Formula	Space group	Case	Theory	Ru–S distance in the lowest-energy configuration found [angstrom]
cubic molybdenum	Im-3m, cubic	pair of substitutional Ru and S atoms on the Mo sublattice, supercell size: 108 sites	r²SCAN	3.00